Computed values

Cu2TeI2Br4 (space group P-1) by HSE06+D3(BJ) -> bulk modulus 20 GPa
intermetallic HfPd2Zn (space group P63/mmc) by GGA-PBEsol -> bulk modulus 165 GPa
intermetallic Nb3Mo5 (space group Im-3m) by LDA -> bulk modulus 255 GPa
intermetallic HfNb2Mn3 (space group P4/mmm) by GGA-PBEsol -> bulk modulus 214 GPa
Ba2ZrGeO6 (space group P4/mmm) by rigid-ion Morse (force field) -> bulk modulus 182 GPa
Ga2B4N3P3 (space group C222) by r²SCAN -> bulk modulus 190 GPa
barium cadmium oxide (Ba2CdO3) (space group P-3m1) by LDA -> bulk modulus 102 GPa
intermetallic ZnZrNi2 (space group P4/mmm) by GGA-PBEsol -> bulk modulus 151 GPa